MnP-type tungsten phosphide (space group Pnma, orthorhombic), V_W⁰ defect, 32-atom host supercell
functional: DFT (r2SCAN)
DOS near E_F (about ±0.4 eV): 0.436 states/eV per atom

ordered Hf0.25Ti0.75N (space group R-3m, rhombohedral), N_i⁰ defect, 32-atom host supercell
functional: DFT (r2SCAN)
DOS near E_F (about ±0.4 eV): 0.359 states/eV per atom